DFT results

At the transition-state theory on optB88-vdW//r²SCAN+rVV10 level, the reaction Ru(acac)2* + H2 → RuH(acac)* + Hacac on amorphous WO3 with 4.1 OH per nm² (a model of tungsten's native oxide), carrying the product of O-H* + Ru(acac)3 → O-Ru(acac)2* + Hacac (supercell area 1.46 nm², p<sub>gas</sub> = 10 Pa) (remark: not checked against measurements; an approximate top, which may be no true saddle; an unconfirmed saddle; one patch of a glass that a learned potential made; the precursor's own reaction is doubtful; with estimated vibrations) shows an Arrhenius activation energy of the surface reaction starting from the adsorbed state at 250 °C of 1.46 eV, a log10 of the rate constant from the adsorbed state in s⁻¹ at 250 °C of -2.6, a log10 of the reverse rate constant in s⁻¹ at 250 °C of 9.0 and a log10 of the reactive uptake coefficient at 250 °C of -15.6.